Computed values

Measurements on NaNbO3 (Pm-3m) find a band gap of 3.29 eV (cubic perovskite). GW (G₀W₀@PBE) predicts that NaNbO3 in Pm-3m has a calculated energy gap of 2.8 eV.

DFT (PBEsol) predicts that SbCr2AlO6 in R3 has a total magnetic moment per atom of 0.6 μB per atom.